First-principles data

[HISS] interstitial O near the interface of amorphous Al2O3 on amorphous SiO2, 0.1 Å into the amorphous SiO2 from interface 2, bonded to 1 Al + 1 O at charge +1, bonded to 3 Al at charge -2 (remark: one site in one model; a metastable level in HSE06; the same calculation in HSE06 missed its lab check): ε(0/-1) − E_VBM, a-Al2O3 = 2.76 eV, ε(-1/-2) − E_VBM, a-Al2O3 = 1.67 eV